Calculated properties

With optPBE-vdW, we obtain for Co₃Zn in R3̄m an electronic density of states near the Fermi level (within about 0.2 eV) of 1.074 states/eV per atom, an average Fermi velocity of 2.797 10⁵ m/s, a spin polarization near EF of -64.09 %, a max. atomic spin moment ms of 1.625 μB, a magnetocrystalline anisotropy energy (positive for an easy axis) of 0.056 meV/atom and a magnetocrystalline anisotropy energy per unit volume (positive values favor an easy axis) of 0.773 MJ/m³.